Computed values

With HSE06, we obtain for In_Cd in As2 Cd1 Rb2 Sr1 in P-4m2 (sublattice concentration 1/4) (remark: doubtful: it includes the strain energy of another functional's geometry) an energy of substitution of 0.50 eV.
With PET-MAD-S 1.6 (machine-learned potential), we obtain for Ta_Hf in Al1 Hf1 Pd6 in P4/mmm (sublattice concentration 1/4) an energy of substitution of 1.41 eV.
With SOGGA, we obtain for Si substituting for As (site 1 of 2) in In8N3As5 in I-4m2 (1 in 10) an energy of substitution of 1.17 eV.
With r2SCAN, we obtain for Sn_Sb in C1 Sb1 Ti6 in R-3 (sublattice concentration 1/4) an energy of substitution of 0.44 eV.
With r2SCAN, we obtain for As substituting for S (site 1 of 3) in PtTa2S6 in C2/m (1 in 18) (remark: doubtful: it includes the strain energy of another functional's geometry) an energy of substitution of 1.66 eV.
With HSE06, we obtain for Pb_In in In3 Ti5 in P6_3/mcm (sublattice concentration 1/12) (remark: doubtful: it includes the strain energy of another functional's geometry) an energy of substitution of -0.20 eV.
Calculations on Nb_Cr in As1 Cr1 Fe1 in P-62m (sublattice concentration 1/9) with PBEsol (remark: not the ground state) yield an energy of substitution of -1.17 eV.
Calculations on vanadium replacing aluminum in Ti2AlC MAX phase in P6_3/mmc (sublattice concentration 1/8) with r2SCAN yield an energy of substitution of 1.71 eV.
Calculations on Sc substituting for Gd (site 1 of 3) in monoclinic Gd2O3 in C2/m (1 in 12) with r2SCAN (remark: doubtful: it includes the strain energy of another functional's geometry) yield an energy of substitution of 0.32 eV.
With r2SCAN+D3(BJ), we obtain for a substitutional Rb impurity at the K site in KBrF₆ in R3̄m, #166 (site fraction 1/8) an energy of substitution of -0.06 eV.
Calculations on Sb substituting for As in BaRh2SnAs in I4mm (1 in 5) with BEEF-vdW (remark: doubtful: it includes the strain energy of another functional's geometry) yield an energy of substitution of 0.50 eV.
With r2SCAN+rVV10, we obtain for Re_Zr (3-fold site) in hexagonal ZrO (sublattice concentration 1/18) an energy of substitution of 6.07 eV.
With HSE06, we obtain for Zr substituting for Hf (site 1 of 2) in Hf2TaNb3N6 in P3m1 (1 in 8) an energy of substitution of -0.11 eV.
With PET-OMat-S (machine-learned potential), we obtain for Zr_U in Cu1 Sb1 U1 in P6_3/mmc (sublattice concentration 1/12) an energy of substitution of -0.44 eV.
Calculations on Pb_Tl in Ag1 Cl6 Cu1 Tl2 in I4/mmm (sublattice concentration 1/8) with PBEsol (remark: doubtful) yield an energy of substitution of -0.62 eV.
Calculations on In_Cd in Cd1 Hg3 S1 Te3 in R3m (sublattice concentration 1/4) with r2SCAN+rVV10+SOC (remark: doubtful: it includes the strain energy of another functional's geometry) yield an energy of substitution of 0.55 eV.
With HSE06, we obtain for As substituting for S (site 4 of 6) in CdS in Cm (1 in 24) (remark: doubtful: it includes the strain energy of another functional's geometry) an energy of substitution of 2.56 eV.
With HSE06, we obtain for N_O in Cd1 O1 in I4/mcm (sublattice concentration 1/16) (remark: doubtful: it includes the strain energy of another functional's geometry) an energy of substitution of 5.26 eV.
Calculations on Ti substituting for Zr (site 1 of 2) in ZrCo3B2 in R-3m (1 in 6) with LDA (remark: doubtful: it includes the strain energy of another functional's geometry) yield an energy of substitution of 0.21 eV.
Calculations on Se_P (site 4 of 4) in Ga3 In2 P4 Sb1 in Cm (sublattice concentration 1/12) with GAM yield an energy of substitution of 0.06 eV.
Calculations on vanadium replacing niobium in Mo5 Nb4 in I4/mmm (sublattice concentration 1/12) with HSE06 yield an energy of substitution of 0.14 eV.
Calculations on Bi substituting for Ti in Ti3Cu3O in Fd-3m (1 in 12) with SevenNet-l3i5 (machine-learned potential) yield an energy of substitution of 2.23 eV.
Calculations on Si_C (site 2 of 3) in Al2 C3 Ti4 V1 in R3m (sublattice concentration 1/12) with PET-OMat-S (machine-learned potential) yield an energy of substitution of 3.71 eV.
With N12, we obtain for Cd_In in delafossite AgInO2 in R-3m (sublattice concentration 1/7) (remark: doubtful) an energy of substitution of 2.48 eV.
With PBEsol, we obtain for Mg substituting for Nb in LiNbO2 in P63/mmc (1 in 8) (remark: doubtful) an energy of substitution of 1.97 eV.
Calculations on Si_As (4-fold site) in As2 Cu1 Y1 in C2/m (sublattice concentration 1/16) with HSE06 (remark: doubtful: the cells may differ in a second way, such as a distortion that only some of them made, so their differences needn't come from the stated change) yield an energy of substitution of 1.36 eV.
With PBEsol, we obtain for Au_Co in CsCl-type CoSi in Pm-3m (sublattice concentration 1/16) an energy of substitution of 3.28 eV.
Calculations on In_Ga in Ag2 Ga1 Pd1 Y4 in R-3m (sublattice concentration 1/4) with MACE-MPA-0 (machine-learned potential) yield an energy of substitution of 0.21 eV.
With r2SCAN+SOC, we obtain for Mo_Ti in Cu1 Ni4 Ti1 in F-43m (sublattice concentration 1/4) an energy of substitution of 1.83 eV.
With HSE06, we obtain for Mg substituting for Na in NaAg3HfS4 in P-43m (1 in 4) (remark: doubtful: it includes the strain energy of another functional's geometry) an energy of substitution of 2.25 eV.
With LDA, we obtain for Hf_Sc in Cu1 In1 Sc1 in P6_3/mmc (sublattice concentration 1/12) (remark: doubtful: it includes the strain energy of another functional's geometry) an energy of substitution of 0.48 eV.
With r2SCAN+rVV10, we obtain for C substituting for P in CsRbCd2P2 in P-3m1 (1 in 8) an energy of substitution of 4.72 eV.